Calculated properties

- Mn₂PtNi₆ in C2/m: PET-OMat-S (machine-learned potential) volume per atom 11.2 Å3/atom